Crystal, Space group, System, Method, Remark, Result
BPSG dielectric containing three boron and two phosphorus atoms per 14 silicon atoms (represented by Si28B6P4O75), -, "reaction P-O + HCl → P-Cl + H-O of one molecule with one P-O bond, at one 1.58 Å bond selected for low product energy, attacked P coordinated by 4 O, leaving O by 1 P and 1 Si, P–O–Si angle 122°", r2SCAN+rVV10, the glass is a bond-switching model; the molecule splits at another bond first, theoretical gap of the cell at Γ (in the product) 5.60 eV
gaseous TaH4Br, -, -, ωB97X-D3(BJ), -, dipole moment 1.39 D
o-hafnium oxide, #29, "Ti-N pair (TiHf–NO), charge 0, spin 1/2, on the O site with 3 Hf at a mean 2.10 Å, about C1 symmetry, nucleus: Hf with 6 O at 2.03 to 2.24 Å and 1 N at 2.26 Å, 2.26 Å from the atom with the most spin", PBEsol on HSE06 geometries, this charge is never the stable one; the electron may be partly the host's own, net spin on the atom (in its Voronoi cell) -0.004 electrons
reaction Al(N(CH3)2)2(dmap)* → Al(N(CH3)2)2* + dmap* on Al-terminated Ni2Al3(10-11), -, dmap: 1-dimethylamino-2-propoxide, RPBE//rev-vdW-DF2, "the barrier may be too low, as DFT didn't follow the whole path", activation barrier from the adsorbed reactant 0.43 eV; energy of the transition state relative to the gas-phase reactant -0.66 eV
aqueous cleavage of the Si-O bond of Si(OSi(OH)3)2F-OSi(OH)3 (a cluster model of SiO2) by OH⁻, -, "explicit solvation by 3 further H2O, 1 mol dm⁻³ etchant, by an associative mechanism", PBE0-D3(BJ)/SMD//B3LYP-D4, "this method missed its lab check; in ωB97M-V/SMD it lies below a neighboring minimum, so is no barrier from that side", "Gibbs energy of the second transition state relative to the separated reactants (H transfer, 25 °C) 0.2 kJ/mol"
the reaction Ta(NH2)I3* + H* → Ta(NH2)I2* + HI* on N-terminated ε-TaN(10-11), -, -, rev-vdW-DF2, "this method missed its lab check; the path's real top is probably higher; only an estimate, as no saddle converged", activation barrier from the separately adsorbed reactants 2.13 eV
amorphous oxide of Ga and Zn in the atomic ratio 1:2, -, "84 O atoms, quenched structure 5, no defects", LAK on r2SCAN geometries, such values missed their lab check; a learned potential made the glass, mean size of the quadrupole coupling C_Q of ¹⁷O (over all) 3.39 MHz; mean size of the quadrupole coupling C_Q of ¹⁷O (over the 43 bonded to 3 metals) 4.38 MHz; mean size of the quadrupole coupling C_Q of ¹⁷O (over the 40 bonded to 4 metals) 2.37 MHz
PH3 on the bare 4H-SiC(11-20) surface, -, "coverage 0.93 per nm², reacted: split into PH2 (on C) and H (on Si), 1 P-H bond opened", rev-vdW-DF2//r2SCAN+rVV10, the same calculation in r2SCAN+rVV10 missed its lab check; other products may be lower, reactive adsorption energy from the gas (negative if exothermic) -2.52 eV
reaction of Mo(CH3O)2Cl3 with CH3OH to form Mo(CH3O)3Cl2 and HCl in the gas phase, -, -, transition-state theory with Eckart tunneling on r2SCAN-D4//ωB97X-D3(BJ), "the same calculation in ωB97M-V missed its lab check on rates; overstated, as the saddle lies below the reactants", "log10 of the rate constant in cm³ molecule⁻¹ s⁻¹ (100 °C, high-pressure limit) -12.1; log10 of the rate constant in cm³ molecule⁻¹ s⁻¹ (200 °C, high-pressure limit) -12.7; log10 of the rate constant in cm³ molecule⁻¹ s⁻¹ (300 °C, high-pressure limit) -13.0; log10 of the rate constant in cm³ molecule⁻¹ s⁻¹ (400 °C, high-pressure limit) -13.2"
amorphous In-Ga-Zn oxide (In:Ga:Zn = 2:3:1), -, "Ga atom (neighbours O at 1.80, 1.89 and 1.92 Å; H at 1.59 and 2.01 Å; nearest metal Ga at 2.91 Å; 1.59 Å from the defect) at an O vacancy holding two H (charge 0; as two H on metals; the missing O was bonded to 2 In and 1 Ga; nearest metals Ga at 1.8 Å, In at 2.1 Å, In at 2.5 Å, Ga at 3.0 Å and Zn at 3.0 Å)", LAK on r2SCAN geometries, such values missed their lab check; a learned potential made the glass, quadrupole coupling C_Q of ⁷¹Ga 16.5 MHz; field-gradient asymmetry η 0.72
p(2×2)-O on Ru(0001) at a quarter monolayer in hcp hollows, -, "band of the rock of CH3 bonded to In (4 modes per cell) at the reacting site after the step InMe3 → InMe2* + Me*, computational cell 1.0 nm² in area", rev-vdW-DF2, such values missed their lab check in r2SCAN+rVV10; the product may have lower forms, harmonic wavenumber (intensity-weighted mean) 748 cm-1
cubic purple plague, #225, "bound He–vacancy pair, with the vacancy on the Au site,, He adjacent to 8 Al and 5 Au", PBEsol on rescaled r2SCAN geometries, not checked against measurements; a site further from the vacancy may bind it more, "binding energy of interstitial He to the vacancy (positive if they attract, without zero-point energy) -0.08 eV; binding energy of interstitial He to the vacancy (positive if they attract, with zero-point energy from r2SCAN) -0.09 eV"
a shorted capacitor of polar (Pca21) Hf0.5Zr0.5O2 (001) between Ti-ended TiN(111) electrodes, -, "8 cation planes thick, ordered alloy, rock-salt TiN strained to fit the film, single domain, polarization counted from cubic fluorite, with Ga in place of all the outermost cations and 1/2 O removed for each outermost cation at its top interface, polarized toward the top interface", spin-polarized r2SCAN+rVV10 on geometries relaxed without spin, the same calculation in HSE06 missed its lab check; an interface reacted, electron barrier (interface that the polarization points away from) 0.97 eV; electron barrier (interface that the polarization points toward) 1.60 eV; hole barrier (interface that the polarization points away from) 3.65 eV; hole barrier (interface that the polarization points toward) 3.02 eV
the reaction MoCp(CO)2(NO)* + O* → MoCp(CO)(NO)* + CO2* on Mo(110) precovered with 11.4 O per nm², -, 1.75 nm² cell, rev-vdW-DF2, "this method missed its lab check on clean surfaces' barriers; the layer has a lower arrangement that the search missed; the layer rearranges into a higher form than its reference, and a lower one may exist; the clean surface's cell may differ in width; the clean surface's value is doubtful", "energy of the transition state less that on the clean surface, both relative to the gas 3.84 eV"
gallium phosphide, -, "O-Mg pair (OP–MgGa), charge 0, C3v symmetry, local vibrational mode: the highest of 2, shared by the defect's Mg and O", HSE06 at r2SCAN's lattice, the cell may be too small; may lie within the host's longitudinal optical band, "harmonic wavenumber (64-site cell, one k-point) 406 cm-1"
gallium nitride, -, "N-N pair (N_i–N_i), charge +1, C1 symmetry, local vibrational mode: the highest of 7, shared by the defect's N and N", r2SCAN, -, isotope shift of the harmonic wavenumber (¹⁵N in place of ¹⁴N at both of the defect's N) -38.7 cm-1
amorphous In-Ga oxide (In:Ga = 1:5), -, "Ga atom (bonded to 4 O; to 5 O without the defect; 3.02 Å from the defect) at an O vacancy (charge +2; the missing O was bonded to 1 In and 2 Ga; nearest metals Ga at 1.7 Å, Ga at 2.3 Å, In at 2.5 Å, Ga at 3.0 Å and Ga at 3.2 Å)", r2SCAN, "such values missed their lab check; a learned potential made the glass; the sign means little, as η is near 1", quadrupole coupling C_Q of ⁷¹Ga 14.3 MHz; field-gradient asymmetry η 1
a-SiO_x with x = 1.75 (simulation cell: Si40O70), -, "reaction Si-Si + H2 → Si-H + H-Si of one molecule with one Si-Si bond, at a 2.35 Å bond chosen as representative, where the Si under attack is bound to 3 O and 1 Si and the departing Si to 3 O and 1 Si, the latter's back bonds at 105°, 112° and 116° to the bond", r2SCAN on r2SCAN+rVV10 geometries, not checked against measurements; the glass is a bond-switching model, energy of the molecule beside the bond before it reacts (relative to the free gas and the empty glass) -0.02 eV
"anatase TiO2(001) after O-to-F exchange of 10.9 O atoms/nm² (2 F per O removed), starting from the clean surface", -, "periodic surface cell, 1.28 nm² in area", r2SCAN+rVV10, "a rebuilt layer, which a real surface needn't reach; from a provisional projection; the starting surface has a lower form", mean F-Ti ICOHP (added F bonded to 1 Ti) -6.58 eV; mean F-Ti bond order ICOBI (added F bonded to 1 Ti) 1.00
CH3CH2CHCH2 adsorbed on Rh(100), -, -, detailed balance with unit sticking on r2SCAN+rVV10//rev-vdW-DF2, the same calculation in rev-vdW-DF2 missed its lab check on binding energies, log10 of the desorption rate constant in s⁻¹ (200 °C) -2.1; log10 of the desorption rate constant in s⁻¹ (300 °C) 1.2; log10 of the desorption rate constant in s⁻¹ (400 °C) 3.6
bare (0001)-oriented α-Al2O3 substrate, -, "reaction AlMe2* → AlMe* + Me* (further dissociation; following AlMe3 → AlMe2* + Me*; the grafted Al is bonded to three O of the surface), slab model with a 1.37 nm² lateral cell", r2SCAN+rVV10, not checked against measurements; other bonds change too, reaction energy -0.35 eV
H-terminated Si0.5Ge0.5(100)-(2×1) with one H per dimer atom, -, "etch step (*Si)2Si(OH)2 + H2O(g) + H2O(g) → (*Si)Si(OH)3 + *SiH + H2O(g) (H2O breaking the Si-Si back bond, with a second H2O as the proton's relay; once the site has reacted with 1 H2O), Si site with initial bond lengths Si–O 1.64 and 1.65 Å, Si–Si 2.36 and 2.36 Å, cleavage of the 2.36 Å bond, 1.22 nm² surface cell", r2SCAN+rVV10, one random arrangement of the alloy, length of the new Si-O bond in the product 1.64 Å; length of the new Si-H bond in the product 1.49 Å
"cleavage of iodine from surface-bound SiBrI, with SiBr and I both staying adsorbed, on C54-TiSi2(111) terminated by silicon", -, -, harmonic transition-state theory on rev-vdW-DF2, "this method missed its lab check on barriers; no saddle, as the path falls straight to the products", "log10 of the forward rate constant in s⁻¹ (200 °C) 11.1; log10 of the forward rate constant in s⁻¹ (300 °C) 11.4; log10 of the forward rate constant in s⁻¹ (400 °C) 11.5; log10 of the backward rate constant in s⁻¹ (300 °C, per site at unit coverages) 10.1"
orthorhombic silicon carbodiimide nitride, #41, Ag substituting for Si (AgSi), HSE06, less sure for a partly filled d or f shell; the host's gap may be too narrow, transition level above valence band (+2/+1) 0.72 eV; transition level below conduction band (+2/+1) 5.06 eV; transition level above valence band (+1/-1) 1.85 eV; transition level below conduction band (+1/-1) 3.94 eV; transition level above valence band (-1/-2) 2.14 eV; transition level below conduction band (-1/-2) 3.64 eV